CsBrF₂ in Pnnm, No. 58, +1.5% equibiaxial strain in (010) by r2SCAN -> cell volume per atom 28.3 Å^3/atom
ordered Sc₀.₈₇₅Al₀.₁₂₅N in Cmmm, No. 65 by PBEsol -> lowest ω_opt(Γ) (< 0 if imaginary) 187.2 cm-1